Computed values

1. BeSnTh in P6_3/mmc, no. 194: r²SCAN formation energy -0.47 eV per atom